First-principles data

1. Mn2MoTc2F15 (Cc): r2SCAN+U net magnetic moment μ 0.00 μB per atom
2. Sr2YBiSe5 (Pnma): r2SCAN net magnetic moment μ 0.00 μB per atom